First-principles data

- orthorhombic perovskite PbZrO3 [Pbam, #55], Cu interstitial: DD-RSH-CAM (remark: this charge state isn't settled) shortest Cu–O bond length, q = +3 1.83 Å, shortest Cu–O bond length, q = +2 1.93 Å, shortest Cu–O bond length, q = +1 1.96 Å, shortest Cu–O bond length, q = -1 2.12 Å, shortest Cu–O bond length, q = -3 2.06 Å, shortest Cu–O bond length, q = -5 2.10 Å